tetragonal FeRhTeO6 (P42nm) was studied in r2SCAN+U, where its E_form equals -1.3 eV per atom.

AgRh2F12 (P-1) was studied in r2SCAN+rVV10, where its E_form equals -1.5 eV per atom.

Within r2SCAN+rVV10, orthorhombic OsOCl2 (Immm) is found to have an E_form of -0.9 eV per atom.

monoclinic BaPO3F (P21/c) was studied in DFT (r2SCAN), where its E_form equals -3.1 eV per atom.